Simulation summary

- C5 Si2 Ti2 V1 in P3m1, #156, +3% (11-20) biaxial strain: PBEsol net magnetic moment μ 0.05 μB/atom
- titanium monosulphide in I4<sub>1</sub>md, #109: r2SCAN calculated energy band gap 0.00 eV
- Bi1 Mo1 Ti2 Zr4 in Amm2, #38: HSE12s cell volume per atom 20.7 Å³/atom
- ordered Zn<sub>0.6</sub>Cd<sub>0.2</sub>Hg<sub>0.2</sub>Se<sub>0.2</sub>Te<sub>0.8</sub> in Pm, #6, uniaxial strain ε = +1.5% along [010]: r2SCAN largest Hg–ligand distance in the first coordination shell 2.812 Å, avg. transverse strain ε<sub>T</sub> -0.468 %